## Ni4Co3Hf2 in C2/m, -1.6% equibiaxial strain in (010)
GGA-PBEsol results
net magnetization: 0.29 μB per atom

## AlPu in P4/mmm
PBEsol+SOC results
net magnetization: 2.31 μB per atom